{"compound": "Li2AgAlAs2", "space_group": "I-42d", "method": "r2SCAN+rVV10", "volume [A^3/atom]": 17.9}